DFT results

GGA-PBEsol run on Mg5MnPt6 (space group Immm), (001) surface, 12.4 Å film finished: maximum atom-resolved spin moment = 3.772 μB